Simulation summary

Task: estimate the HSE06 result for triclinic Hg4Cd4TeS7 (space group #1).
Answer: density 6.193 g/cm³, mean distance to the nearest neighbour 2.569 Å, lattice constant a 7.339 Å, lattice constant b 7.341 Å, lattice constant c 8.471 Å and mean distance from S to its 4 nearest neighbours 2.572 Å

Q: What does r²SCAN give for tetragonal Rh3TiHfY (space group #139)?
A: The density is 9.924 g/cm³, the mean distance to the nearest neighbour is 2.737 Å, the lattice constant a is 4.475 Å, the lattice constant c is 20.86 Å, the mean distance from Hf to its 8 nearest neighbours is 2.716 Å and the mean distance from Ti to its 8 nearest neighbours is 2.718 Å.

Q: What does HSE06 give for rhombohedral Ir4Sb4TeS3 (space group #146)?
A: The density is 10.61 g/cm³, the mean distance to the nearest neighbour is 2.507 Å, the lattice constant a is 8.750 Å, the lattice constant c is 10.48 Å, the mean distance from Te to its 4 nearest neighbours is 2.601 Å and the mean distance from S to its 4 nearest neighbours is 2.503 Å.

Task: estimate the r²SCAN result for orthorhombic Ru2CoNb3Si3 (space group #38).
Answer: density 8.099 g/cm³, mean distance to the nearest neighbour 2.462 Å, lattice constant a 3.742 Å, lattice constant b 10.97 Å, lattice constant c 6.235 Å and mean distance from Ru to its 12 nearest neighbours 2.719 Å